Crystal; System; Functional; Remark; Most stable charge state from the VBM to the CBM of 4H-SiC [e]
B_Si–H complex near the interface between SiO2 and the polar faces of 4H-SiC; depth 3.7 Å in the 4H-SiC, SiO2 on Si-face (0001), interface 1; HISS; "one site in one model; shallow levels aren't counted"; 0.00